DFT results

amorphous InGaZnO4 of low density (5.24 g/cm³), Ga atom (bonded to 4 O at 1.81 to 1.89 Å), defect-free, quenched sample 5 by LAK on r²SCAN geometries (remark: such values missed their lab check; a learned potential made the glass) → quadrupole coupling C_Q of ⁷¹Ga 11.8 MHz